DFT results

wurtzite GaN (P63mc), Mn on Ga's site next to Sc on Ga's site, charge 0, spin 2, about Cs symmetry, nucleus: Ga with 4 N at 1.92 to 1.95 Å, 3.22 Å from the atom with the most spin, mean of 2 alike
functional: DD-PBE0 on HSE06 geometries
quadrupole coupling eQVzz/h of ⁶⁹Ga: 3.03 MHz
net spin on the atom (in its Voronoi cell): 0.013 electrons